DFT results

Calculations on the reaction Ru(tmm)(CO)3 → Ru(tmm)(CO)2* + CO* (Ru(tmm)(CO)3 = tricarbonyl(trimethylenemethane)ruthenium) at a full inhibitor layer of (dimethylamino)dimethyl(octyl)silane (bound by SiMe2(nOct)(NMe2) → SiC12H28N* + ½ H2; 1.1 per nm²) on bare TiN(100) (1.78 nm² cell, gas at 10 Pa) with transition-state theory on optB88-vdW//r²SCAN+rVV10 (remark: not checked against measurements; from a constrained structure, not a true saddle; other bonds change too; the top may be a constrained point on the way into the layer; with estimated vibrations) yield an Arrhenius activation energy of the reaction from the adsorbed state at 250 °C of 0.93 eV, a log k (base 10, k in s⁻¹) for the surface reaction from the adsorbed state at 250 °C of 2.4, a log10(k<sub>rev</sub>/s⁻¹) at 250 °C of 2.1 and a log10 of the forward turnover frequency in s⁻¹ at 250 °C, neglecting the reverse reaction of -5.6.
With transition-state theory on optB88-vdW//r²SCAN+rVV10, we obtain for the reaction O-H* + MoO2Cl2 → O-MoO2Cl* + HCl at a full inhibitor layer of butanethiol (bound by BuSH + OH* → C4H9S* + H2O; 3.8 per nm²), less one molecule per cell, on hydroxylated monoclinic HfO<sub>2</sub>(-111) surface with 2.3 terminal and 2.3 bridging OH groups per nm² (1.31 nm² cell, gas at 10 Pa) (remark: not checked against measurements; from a constrained structure, not a true saddle; with estimated vibrations) an Arrhenius activation energy of the reaction from the adsorbed state at 400 °C of 1.02 eV, a log k (base 10, k in s⁻¹) for the surface reaction from the adsorbed state at 400 °C of 5.3 and a decadic logarithm of the reaction probability per incident molecule at 400 °C of -1.9.